Simulation summary

Q: What does hybrid DFT (HSE06) give for ScMoCr4 (space group F-43m)?
A: The density of states within about 0.4 eV of the Fermi level is 0.432 states/eV per atom, the shear modulus (Hill average) is 70.19 GPa, the Young's modulus (Hill average) is 191.4 GPa, the elastic constant C11 is 295.0 GPa, the elastic constant C12 is 202.5 GPa and the elastic constant C44 is 92.84 GPa.

Task: estimate the rev-vdW-DF2 result for Ta substituting for Nb in NbRuCu (space group I4mm) (1 in 9).
Answer: density of states within about 0.4 eV of the Fermi level 0.712 states/eV per atom